Computed values

| compound | space group | system | method | remark | direction-averaged hole mass m$_{h}$ (harmonic mean) [mₑ] |
|---|---|---|---|---|---|
| barium carbonate | R3m | +4.5% [0001] uniaxial strain | r2SCAN | doubtful | 2.518 |